Simulation summary

crystal	space group	case	method	remark	result
coherently strained Co on V(110)	-	-	rev-vdW-DF2	the same calculation in r2SCAN+rVV10 missed its lab check on wetting	ΔE per atom for adding monolayer 1 from unstrained bulk metal (< 0 for wetting) -0.21 eV; energy change per atom on transferring metal from its unstrained bulk to monolayer 2 0.25 eV; change in surface free energy from the first ML at 0 K, with the metal chemical potential set to the bulk metal -0.53 J/m2; E_b(1 ML) = (E_slab + N E_atom − E_ML/slab)/N 5.38 eV; energy per atom to bury the first monolayer beneath the top substrate layer 0.23 eV
reaction Ta(CH3)3Cl2* + AlI3* → Ta(CH3)3Cl* + AlClI3* on the Al-terminated Al3Ta(110) surface	-	-	harmonic transition-state theory on r²SCAN+rVV10//rev-vdW-DF2	the same calculation in rev-vdW-DF2 missed its lab check on barriers; a bond is so stretched that an adsorbate may be little more than its pieces; no saddle was found on the path; further bonds break past the saddle	lg(k_rev/s⁻¹) at 300 °C, site-normalised, unit coverages 1.4
LiGe	I41/a	r2SCAN structure	r2SCAN	its Fermi surface is small, so slight doping could change this greatly	G/A (ballistic) across (001) 0.0418 ×10¹⁵ S/m²; G/A (ballistic) across (100) 0.0481 ×10¹⁵ S/m²; G/A (ballistic) across (110) 0.0485 ×10¹⁵ S/m²; G/A (ballistic) across (101) 0.0447 ×10¹⁵ S/m²; G/A (ballistic) across (111) 0.0456 ×10¹⁵ S/m²
reaction 4/3 AlH3(N(CH3)3)(g) + 1/2 [RhCl(CO)2]2(g) → RhAl(s) + 1/3 AlCl3(g) + 4/3 N(CH3)3(g) + 2 CO(g) + 2 H2(g)	-	-	ωB97M(2) with measured sublimation enthalpies and rev-vdW-DF2's formation energy of the solid	the same calculation in ωB97M-V missed its lab check	298 K reaction enthalpy -1.85 eV